optB86b-vdW gives a 5-layer-thick WSe2 nanosheet stacked as AbA BcB CaC AbA BcB (site order: bottom to top, uppercase = anion) (remark: not checked against measurements) a VBM relative to the vacuum level above of -5.128 eV and an energy of the conduction band bottom with the top-side vacuum level set to zero of -4.080 eV.

rev-vdW-DF2 with spin-orbit coupling predicts that a 5-layer stack of BN in Ab Bc Ca Ab Bc stacking (sites lettered from the bottom, anions in capitals) (remark: not checked against measurements) has a K-point valence band edge referenced to the upper vacuum level of -5.480 eV, a VBM weight on layer 1 from the bottom of 100 %, a VBM weight on layer 2 from the bottom of 0.00 %, a VBM weight on layer 3 from the bottom of 0.00 %, a VBM weight on layer 4 from the bottom of 0.00 % and a VBM weight on layer 5 from the bottom of 0.00 %.

optB86b-vdW gives a 5-layer stack of WS2 in AbA BcB CbC AcA CbC stacking (site order: bottom to top, uppercase = anion) (remark: not checked against measurements) a VBM relative to the vacuum level above of -5.349 eV and an energy of the conduction band bottom with the top-side vacuum level set to zero of -4.241 eV.

rev-vdW-DF2 gives an antiparallel bilayer of CdI2-type CaCl2 on InSe in AbbA BaC stacking (site letters run upward, cations lowercase and anions uppercase, layers constrained to equal in-plane lattice constants) (remark: not checked against measurements) a VBM relative to the vacuum level above of -6.090 eV and an energy of the conduction band bottom with the top-side vacuum level set to zero of -4.616 eV.

optB86b-vdW predicts that a 5-layer stack of MoS2 in AbA CaC BcB AbA BaB stacking (site order: bottom to top, uppercase = anion) (remark: not checked against measurements) has a VBM relative to the vacuum level above of -5.413 eV and an energy of the conduction band bottom with the top-side vacuum level set to zero of -4.485 eV.

rev-vdW-DF2 predicts that a parallel bilayer of PtS2 on H-MoTe2 in AbA BcA stacking (site letters run upward, cations lowercase and anions uppercase, layers constrained to equal in-plane lattice constants) (remark: not checked against measurements) has a VBM relative to the vacuum level above of -5.585 eV and an energy of the conduction band bottom with the top-side vacuum level set to zero of -4.777 eV.

rev-vdW-DF2 predicts that a stack of α-In2Se3-type Ga2Se3 (fourfold side up), α-In2Se3-type Ga2Se3 (fourfold side down) and α-In2Se3-type Ga2Se3 (fourfold side down) (bottom to top) in AcBbA BaAcB AbBcA stacking (sites lettered from the bottom, anions in capitals) (remark: not checked against measurements; rough, as the gap is nearly or fully closed) has a VBM relative to the vacuum level above of -6.180 eV and an energy of the conduction band bottom with the top-side vacuum level set to zero of -6.194 eV.

rev-vdW-DF2 gives a bilayer of α-In2Se3 (fourfold side up) on α-In2Se3 (fourfold side down) in AbBcA BcAaB stacking (site order: bottom to top, uppercase = anion) (remark: not checked against measurements) a VBM relative to the vacuum level above of -5.223 eV and an energy of the conduction band bottom with the top-side vacuum level set to zero of -4.775 eV.

r2SCAN+rVV10 gives a bilayer of MoSSe (S-Mo-Se from the bottom) on MoSSe (Se-Mo-S from the bottom) in AbA CbC stacking (site order: bottom to top, uppercase = anion) (remark: not checked against measurements) an energy of the valence band top at the Gamma point measured from the vacuum level above of -4.895 eV, a VBM weight on layer 1 from the bottom of 50 %, a VBM weight on layer 2 from the bottom of 50 %, a CB edge position (K point) vs. top vacuum level of -3.837 eV, a layer-projected weight of the conduction band minimum (CBM) on layer 1 from the bottom of 50 % and a layer-projected weight of the conduction band minimum (CBM) on layer 2 from the bottom of 50 %.

HSE06 on r2SCAN+rVV10 geometries predicts that AbBcA BaCcB-stacked bilayer Ga2S3 (α-In2Se3 structure) with the tetrahedral sides facing outward (site order: bottom to top, uppercase = anion) (remark: not checked against measurements) has an Ev relative to the top-surface vacuum level (maximum at k = 0.31 × ΓM from Γ) of -5.811 eV, a VBM weight on layer 1 from the bottom of 59 %, a VBM weight on layer 2 from the bottom of 41 %, an EC(M) − E_vac,top of -3.147 eV, a layer-projected weight of the conduction band minimum (CBM) on layer 1 from the bottom of 38 % and a layer-projected weight of the conduction band minimum (CBM) on layer 2 from the bottom of 62 %.

LDA predicts that the SnS-type SnSe monolayer (biaxial strain: -2%, starting geometry for relaxation: polar) (remark: not checked against measurements; it has no polar well) has a VBM relative to the vacuum level above of -4.061 eV and an energy of the conduction band bottom with the top-side vacuum level set to zero of -3.523 eV.

LDA predicts that a 4-layer stack of MoSe2 in AbA BaB AcA CaC stacking (sites lettered from the bottom, anions in capitals) (remark: not checked against measurements) has a VBM relative to the vacuum level above of -5.226 eV and an energy of the conduction band bottom with the top-side vacuum level set to zero of -4.391 eV.

optB86b-vdW gives an antiparallel bilayer of boron phosphide on MoS2 in AbA Ba stacking (sites lettered from the bottom, anions in capitals, strained to a common lattice) (remark: not checked against measurements) a VBM relative to the vacuum level above of -5.267 eV and an energy of the conduction band bottom with the top-side vacuum level set to zero of -4.338 eV.

rev-vdW-DF2 gives a parallel bilayer of HfSe2 on GaSe in AbbA CaB stacking (sites lettered from the bottom, anions in capitals, strained to a common lattice) (remark: not checked against measurements) a VBM relative to the vacuum level above of -5.731 eV and an energy of the conduction band bottom with the top-side vacuum level set to zero of -5.166 eV.

LDA gives a stack of MoS2, WS2 and WS2 (bottom to top) in AbA BcB AbA stacking (sites lettered from the bottom, anions in capitals, strained to a common lattice) (remark: not checked against measurements) a VBM relative to the vacuum level above of -5.314 eV and an energy of the conduction band bottom with the top-side vacuum level set to zero of -4.313 eV.

r2SCAN+rVV10 gives a 3-layer stack of MoSi2N4 in AbBcBbA CaAbAaC AbBcBbA stacking (site order: bottom to top, uppercase = anion) (remark: not checked against measurements) an energy of the valence band top at the Gamma point measured from the vacuum level above of -5.306 eV, a VBM weight on layer 1 from the bottom of 6 %, a VBM weight on layer 2 from the bottom of 87 %, a VBM weight on layer 3 from the bottom of 6 %, a CB edge position (K point) vs. top vacuum level of -3.560 eV and a layer-projected weight of the conduction band minimum (CBM) on layer 1 from the bottom of 50 %.

rev-vdW-DF2 with spin-orbit coupling predicts that a parallel bilayer of H-WTe2 on H-MoTe2 in AbA BcB stacking (site letters run upward, cations lowercase and anions uppercase, layers constrained to equal in-plane lattice constants) (remark: not checked against measurements) has a K-point valence band edge referenced to the upper vacuum level of -4.635 eV, a VBM weight on layer 1 from the bottom of 2 %, a VBM weight on layer 2 from the bottom of 98 %, a CB edge position (K point) vs. top vacuum level of -3.971 eV, a layer-projected weight of the conduction band minimum (CBM) on layer 1 from the bottom of 100 % and a layer-projected weight of the conduction band minimum (CBM) on layer 2 from the bottom of 0.00 %.

HSE06 on r2SCAN+rVV10 geometries gives a parallel bilayer of PtS2 on GaS in AbbA CaB stacking (sites lettered from the bottom, anions in capitals, strained to a common lattice) (remark: not checked against measurements) a valence-band maximum (VBM) energy referenced to the upper vacuum level, at a fraction 0.23 of the path from Γ to K of -6.580 eV, a VBM weight on layer 1 from the bottom of 59 %, a VBM weight on layer 2 from the bottom of 41 %, an E_CBM − E_vac(top) at 0.46 of the way from Γ to M of -4.379 eV, a layer-projected weight of the conduction band minimum (CBM) on layer 1 from the bottom of 2 % and a layer-projected weight of the conduction band minimum (CBM) on layer 2 from the bottom of 98 %.

HSE06 on r2SCAN+rVV10 geometries gives an antiparallel bilayer of GaS on H-MoTe2 in AbA BaaB stacking (sites lettered from the bottom, anions in capitals, strained to a common lattice) (remark: not checked against measurements) a K-point valence band edge referenced to the upper vacuum level of -5.212 eV, a VBM weight on layer 1 from the bottom of 100 %, a VBM weight on layer 2 from the bottom of 0.00 %, a CB edge position (K point) vs. top vacuum level of -3.746 eV, a layer-projected weight of the conduction band minimum (CBM) on layer 1 from the bottom of 100 % and a layer-projected weight of the conduction band minimum (CBM) on layer 2 from the bottom of 0.00 %.

r2SCAN+rVV10 predicts that a Janus Te–W–S monolayer (H-WSTe) placed Te face down on single-layer WSe2 with the AbA CbC stacking pattern (site letters run upward, cations lowercase and anions uppercase, layers constrained to equal in-plane lattice constants) (remark: not checked against measurements) has an energy of the valence band top at the Gamma point measured from the vacuum level above of -5.956 eV, a VBM weight on layer 1 from the bottom of 2 %, a VBM weight on layer 2 from the bottom of 98 %, a CB edge position (K point) vs. top vacuum level of -5.137 eV, a layer-projected weight of the conduction band minimum (CBM) on layer 1 from the bottom of 100 % and a layer-projected weight of the conduction band minimum (CBM) on layer 2 from the bottom of 0.00 %.

rev-vdW-DF2 predicts that a bilayer of WSSe (S-W-Se from the bottom) on MoSSe (S-Mo-Se from the bottom) in AbA CbC stacking (site letters run upward, cations lowercase and anions uppercase, layers constrained to equal in-plane lattice constants) (remark: not checked against measurements) has a VBM relative to the vacuum level above of -4.723 eV and an energy of the conduction band bottom with the top-side vacuum level set to zero of -3.565 eV.

rev-vdW-DF2 predicts that an antiparallel SnS2 homobilayer with the stacking sequence AbC AcB (P = 2 GPa along the layer normal, ABC notation starting at the bottom, uppercase for anion sites) (remark: not checked against measurements) has a VBM relative to the vacuum level above of -6.793 eV and an energy of the conduction band bottom with the top-side vacuum level set to zero of -5.525 eV.

optB86b-vdW predicts that a parallel heterobilayer of PtS2 on HfS2 with AbC AbC stacking (site letters run upward, cations lowercase and anions uppercase, layers constrained to equal in-plane lattice constants) (remark: not checked against measurements) has a VBM relative to the vacuum level above of -6.318 eV and an energy of the conduction band bottom with the top-side vacuum level set to zero of -5.475 eV.

optB86b-vdW predicts that a stack of α-In2Se3-type In2S3 (fourfold side up), α-In2Se3-type In2S3 (fourfold side down) and α-In2Se3-type In2S3 (fourfold side down) (bottom to top) in AcBbA BaAcB AbBcA stacking (site order: bottom to top, uppercase = anion) (remark: not checked against measurements; rough, as the gap is nearly or fully closed) has a VBM relative to the vacuum level above of -7.158 eV and an energy of the conduction band bottom with the top-side vacuum level set to zero of -7.199 eV.